Simulation summary

Task: estimate the DFT (PBEsol) result for KNa2Au3P2 in R-3m, rhombohedral.
Answer: G_VRH 14.55 GPa, VRH-averaged elastic modulus E 38.51 GPa, c11 52.50 GPa, c12 26.62 GPa, c13 24.88 GPa and c33 71.03 GPa